Crystal, Symmetry, Functional, Result, experiment
TlSiP, "R3m, no. 160", MACE-MPA-0 (machine-learned potential), shear modulus (VRH average) 19.61 GPa; E_VRH 53.08 GPa; elastic constant C11 83.17 GPa; elastic constant C12 42.73 GPa; elastic constant C13 43.65 GPa; elastic constant C33 124.7 GPa, -
ScAl2N3, "I-4m2, no. 119", BEEF-vdW, shear modulus (VRH average) 73.74 GPa; E_VRH 193.4 GPa; elastic constant C11 321.8 GPa; elastic constant C12 48.45 GPa; elastic constant C13 138.4 GPa, -
MgCuGaSe3, "Cm, no. 8", PET-MAD-S 1.6 (machine-learned potential), shear modulus (VRH average) 22.88 GPa; E_VRH 60.59 GPa; Poisson's ratio νH in the Hill approximation 0.324; polycrystalline longitudinal sound velocity 4.336 km/s; transverse elastic wave velocity in the polycrystal 2.213 km/s; Debye characteristic temperature from elastic data 258.2 K, -
Ca3ZnAl3In2, "P-62m, no. 189", SevenNet-0 (machine-learned potential), shear modulus (VRH average) 18.80 GPa; E_VRH 49.65 GPa; elastic constant C11 67.92 GPa; elastic constant C12 34.68 GPa; elastic constant C13 35.05 GPa; elastic constant C33 69.37 GPa, -
Cu3AgGe2Se2Te4, "P1, no. 1", PBEsol, shear modulus (VRH average) 18.90 GPa; E_VRH 51.12 GPa; highest Gamma-point phonon wavenumber of the calculated cell 231.4 1/cm; excess enthalpy over a mechanical mixture of Cmc21 Ag2GeSeTe2 and Cmc21 Cu2GeSeTe2 3.061 meV per atom; Poisson's ratio νH in the Hill approximation 0.352; polycrystalline longitudinal sound velocity 3.700 km/s, -
CaB2GeO6, "R-3, no. 148", PET-OMat-S (machine-learned potential), shear modulus (VRH average) 60.02 GPa; E_VRH 155.2 GPa; elastic constant C11 300.6 GPa; elastic constant C12 92.08 GPa; elastic constant C13 68.71 GPa; elastic constant C33 145.3 GPa, -
SrO, "P63/mmc, no. 194", PBEsol, shear modulus (VRH average) 48.57 GPa; E_VRH 123.5 GPa; elastic constant C11 154.7 GPa; elastic constant C12 68.47 GPa; elastic constant C13 33.82 GPa, "SrO (Fm-3m): shear modulus = 58.7 GPa; SrO (cubic, Fm-3m): Young's modulus = 143 GPa (polycrystal, 293 K, isotropic average from single-crystal data)"
Cu2MgSnS2Se2, C2, PBEsol, shear modulus (VRH average) 22.31 GPa; E_VRH 60.21 GPa; Poisson's ratio νH in the Hill approximation 0.350; polycrystalline longitudinal sound velocity 4.542 km/s; transverse elastic wave velocity in the polycrystal 2.184 km/s; Debye characteristic temperature from elastic data 261.5 K, -
Sc2Se2Te, Immm, PET-OMAD-S (machine-learned potential), shear modulus (VRH average) 30.41 GPa; E_VRH 73.46 GPa; Poisson's ratio νH in the Hill approximation 0.208; polycrystalline longitudinal sound velocity 4.126 km/s; transverse elastic wave velocity in the polycrystal 2.506 km/s; Debye characteristic temperature from elastic data 279.1 K, -
PrAgO, "P4/nmm, no. 129", MACE-MPA-0 (machine-learned potential), shear modulus (VRH average) 27.83 GPa; E_VRH 72.99 GPa; elastic constant C11 107.9 GPa; elastic constant C12 49.46 GPa; elastic constant C13 42.97 GPa; elastic constant C33 95.24 GPa, -
rock salt SnAs, -, PET-OMAD-S (machine-learned potential), shear modulus (VRH average) 29.37 GPa; E_VRH 77.20 GPa; elastic constant C11 134.7 GPa; elastic constant C12 36.55 GPa; elastic constant C44 20.55 GPa; Poisson's ratio νH in the Hill approximation 0.314, -
La2PtAu, "P4/mmm, no. 123", PBEsol, shear modulus (VRH average) 17.83 GPa; E_VRH 50.01 GPa; elastic constant C11 117.4 GPa; elastic constant C12 70.66 GPa; elastic constant C13 69.97 GPa; elastic constant C33 111.2 GPa, -